{"compound": "TaW3", "space_group": "Immm", "system": "(010) surface, 6.7 Å film", "method": "r2SCAN+rVV10", "work function [eV]": 5.0}
{"compound": "ruthenium monoboride", "space_group": "Immm", "system": "(100) surface, 8.7 Å thick film", "method": "r²SCAN", "work function [eV]": 4.8}
{"compound": "PtPd₅", "space_group": "C2/m", "system": "(010) surface, 8.2 Å thick film", "method": "r2SCAN+SOC", "work function [eV]": 4.8}
{"compound": "Ca₆Mg₅Al", "space_group": "Immm", "system": "(100) surface, 8.2 Å thick film", "method": "r²SCAN", "work function [eV]": 3.2}